Calculated properties

Within r2SCAN meta-GGA, Ba3Bi2RuO9 (space group P-1) is found to have a volume of 15.7 Å³/atom.

Within r2SCAN meta-GGA, PrSbO4 (space group P2_1/c, monoclinic) is found to have a volume of 13.5 Å³/atom.

Within r2SCAN meta-GGA, Rb2ZrTe3 (space group P2_1/c, monoclinic) is found to have a volume of 39.8 Å³/atom.

AlSbO4 (space group Cmmm, orthorhombic) was studied in HSE06 hybrid DFT, where its volume equals 10.2 Å³/atom.

Mg8Zr16N23S (space group Pm, monoclinic) (spin polarization neglected) was studied in r2SCAN meta-GGA, where its volume equals 11.8 Å³/atom.

Within r2SCAN meta-GGA, ZrAuZn2 (space group Fm-3m, cubic) is found to have a volume of 16.4 Å³/atom.

Within r2SCAN meta-GGA, Sc3Al5O12 (space group Ia-3d, cubic) is found to have a volume of 9.9 Å³/atom.

Within r2SCAN meta-GGA, CuZn2AlSe4 (space group I-42m, tetragonal) is found to have a volume of 22.1 Å³/atom.

Within r2SCAN meta-GGA, LiScS2 (space group R-3m, rhombohedral) is found to have a volume of 17.9 Å³/atom.

Within r2SCAN meta-GGA, Mo16FeNi31 (space group Fmm2, orthorhombic) (spin polarization neglected) is found to have a volume of 12.0 Å³/atom.

Within r2SCAN+rVV10, Ba3As4 (space group Fdd2, orthorhombic) is found to have a volume of 32.7 Å³/atom.

La2FeO5 (space group Pnma, orthorhombic) was studied in r2SCAN+U, where its volume equals 15.2 Å³/atom.

Within r2SCAN meta-GGA, Ti5Te (space group C2/m, monoclinic) is found to have a volume of 17.8 Å³/atom.

Within r2SCAN meta-GGA, Mg3Ni2Si2 (space group Pbcm, orthorhombic) is found to have a volume of 15.5 Å³/atom.

Within optB86b-vdW, MgTlAs (space group R-3m) is found to have a volume of 26.8 Å³/atom.

FeGa2F9 (space group P-3c1, trigonal) was studied in HSEsol, where its volume equals 12.1 Å³/atom.

MgZn3Se4 (space group I-42m, tetragonal) was studied in r2SCAN+rVV10, where its volume equals 23.3 Å³/atom.

Within r2SCAN meta-GGA, La2Ti3O9 (space group C2/m) is found to have a volume of 12.5 Å³/atom.

Within r2SCAN meta-GGA, Bi2MgSnO6 (space group R3) is found to have a volume of 13.3 Å³/atom.

HfB (space group Cmcm, orthorhombic) (spin polarization neglected) was studied in r2SCAN meta-GGA, where its volume equals 12.9 Å³/atom.

Ti2Sn3 (space group Cmce, orthorhombic) was studied in r2SCAN meta-GGA, where its volume equals 21.0 Å³/atom.

Within B3LYP, Mg8Hg7ZnO16 (space group C2/m, monoclinic) is found to have a volume of 13.7 Å³/atom.

Within r2SCAN+D4, TaXe15N16H16O48F32 (space group Cm) is found to have a volume of 14.8 Å³/atom.

Within vdW-DF-cx, AsSe2 (space group C2, monoclinic) is found to have a volume of 24.1 Å³/atom.